{"formula": "reconstructed clean m-HfO2(001) surface, subsequently with O exchanged for 2 F (2.8 per nm²)", "case": "recoil ejection of Hf from the surface, Hf kicked along the outward surface normal, bonded by 4 Hf-O and 2 Hf-F bonds, 1.21 Å beneath the topmost atom, 1.06 nm² supercell, T = 0 K", "xc": "RPBE on r2SCAN geometries", "remark": "not checked against measurements", "energy to remove a neutral Hf atom to infinity without relaxation [eV]": 23.10}
{"formula": "clean Mo(100) surface after addition of 1.3 N/nm²", "case": "recoil ejection of Mo from the surface, kick along the outward normal to Mo, 9 Mo-Mo and 1 Mo-N bonds to the surface, 0.60 Å below the highest atom, 0.79 nm² cell at 0 K", "xc": "RPBE on r2SCAN geometries", "remark": "the same calculation in r2SCAN missed its lab check on differences between elements' cohesive energies", "energy to remove a neutral Mo atom to infinity without relaxation [eV]": 6.30}